Computed values

SrCaLa$_2$Cu in P4/mmm
functional: MACE-MPA-0 (machine-learned potential)
Voigt–Reuss–Hill shear modulus: 10.72 GPa
Young's modulus (Voigt–Reuss–Hill average): 28.44 GPa
elastic constant C$_{11}$: 42.81 GPa
elastic constant C$_{12}$: 25.85 GPa
elastic constant C$_{13}$: 17.57 GPa
elastic constant C$_{33}$: 39.38 GPa